Simulation summary

LAK on r²SCAN geometries predicts that an O atom (bonded to 2 In and 2 Zn; 2.76 Å from the defect) at an O vacancy holding one H (charge +1; as H on metal; the missing O was bonded to 2 In, 1 Ga and 1 Zn; nearest metals In at 2.1 Å, Zn at 2.2 Å, Ga at 2.2 Å, In at 2.8 Å and Ga at 3.3 Å) in a-InGaZnO4 model prepared by cooling at 3 K/ps (remark: such values missed their lab check; a learned potential made the glass; includes a lasting rearrangement of the glass) has a C_Q(¹⁷O) of 3.47 MHz.